Simulation summary

We ran RPBE on rescaled r2SCAN geometries on S bound to the Al vacancy in cubic cobalt monoaluminide (CoAl) (space group Pm-3m, #221) (remark: not checked against measurements; run without spin, though r2SCAN would give the crystal moments; the small cell strains the interstitial, raising its energy) and found that its log₁₀(N_vac/N_host) for a trapped S fraction of 0.5 at T = 100 °C is -67.4, its log₁₀(N_vac/N_host) for a trapped S fraction of 0.5 at T = 400 °C is -37.5 and its log₁₀(N_vac/N_host) for a trapped S fraction of 0.5 at T = 800 °C is -23.6.
We ran PBEsol on rescaled r2SCAN geometries on S bound to the Al vacancy in cubic scandium trialuminide (Al3Sc) (space group Pm-3m, #221) (remark: not checked against measurements) and found that its log₁₀(N_vac/N_host) for a trapped S fraction of 0.5 at T = 100 °C is -42.8, its log₁₀(N_vac/N_host) for a trapped S fraction of 0.5 at T = 400 °C is -23.9 and its log₁₀(N_vac/N_host) for a trapped S fraction of 0.5 at T = 800 °C is -15.1.
We ran RPBE on rescaled r2SCAN geometries on S bound to the Si vacancy in orthorhombic titanium disilicide (TiSi2) (space group Fddd, #70) (remark: not checked against measurements) and found that its log₁₀(N_vac/N_host) for a trapped S fraction of 0.5 at T = 100 °C is -65.1, its log₁₀(N_vac/N_host) for a trapped S fraction of 0.5 at T = 400 °C is -36.1 and its log₁₀(N_vac/N_host) for a trapped S fraction of 0.5 at T = 800 °C is -22.7.
When S bound to the Ti vacancy in cubic titanium(III) nitride (TiN) (space group Fm-3m, #225) is calculated with r2SCAN+rVV10 on rescaled r2SCAN geometries (remark: not checked against measurements; the small cell strains the interstitial, raising its energy), the log₁₀(N_vac/N_host) for a trapped S fraction of 0.5 at T = 100 °C is -31.6, the log₁₀(N_vac/N_host) for a trapped S fraction of 0.5 at T = 400 °C is -17.9 and the log₁₀(N_vac/N_host) for a trapped S fraction of 0.5 at T = 800 °C is -11.5.